Simulation summary

Y4As3Te in Pmmm | SOGGA | density of states within about 0.4 eV of the Fermi level 0.249 states/eV per atom
BiNbO4 in P-1, point defect Ce_Nb (site 2 of 2), 1 out of 4 | PBEsol | lattice constant a 5.475 Å | lattice constant b 7.706 Å | lattice constant c 7.837 Å | mean distance from the doped site to its 6 nearest neighbours 2.250 Å | change in volume per atom 1.221 %
Fe2Ga2S5 in P-3m1 | r2SCAN (remark: not the ground state) | largest spin moment on one atom 3.562 μB
LaBi2Sb2 in Cmcm | optPBE-vdW | density of states within about 0.2 eV of the Fermi level 0.502 states/eV per atom